According to r2SCAN with a full core hole, an O atom (neighbours Ga at 1.90 Å (which has 4 O), In at 2.11 Å (5 O), In at 2.22 Å (6 O), Ga at 2.34 Å (6 O)) in non-crystalline In-Ga oxide of metal composition In:Ga = 1:1 (melt-quench model no. 6, without defects, 1 eV smearing, energy calibration from the experimental ZnO peak position) (remark: not checked against measurements; a learned potential made the glass) has a peak cross-section of the O K-edge absorption (1st of 4 peaks) of 1.10 Mb, a peak cross-section of the O K-edge absorption (2nd of 4 peaks) of 0.77 Mb, a peak cross-section of the O K-edge absorption (3rd of 4 peaks) of 0.72 Mb and a peak cross-section of the O K-edge absorption (4th of 4 peaks) of 0.40 Mb.